Computed values

amorphous HfO2 with 6.7 OH per nm², reaction Hf(NMe2)4 → HfC8H24N4(H)* (in which the surface's O-H bond parts, with what it took from the surface in brackets; Hf(NMe2)4 = tetrakis(dimethylamido)hafnium) at a full inhibitor layer of HCOOH (bound by HCOOH + OH* → CHO2* + H2O; 6.7 per nm²), less one molecule per cell,, 1.19 nm² cell by optB88-vdW//r2SCAN+rVV10 (remark: not checked against measurements; one patch of a glass that a learned potential made) => ΔE$_{rxn}$ (separated reactants → adsorbed products) -1.27 eV